{"compound": "GaP (gallium phosphide)", "system": "Cu substituting for Ga, charge 0, spin 1, about C3v symmetry, nucleus: P with 4 Ga at 2.36 to 2.38 Å, 5.92 Å from the atom with the most spin, mean of 6 alike", "method": "r2SCAN on HSE06 geometries", "remark": "sensitive to the k-mesh; the isotropic part lacks core polarization", "³¹P Fermi contact hyperfine constant [MHz]": 15.5, "axial hyperfine parameter b of phosphorus-31 (with A∥ = a + 2b) [MHz]": 7.50}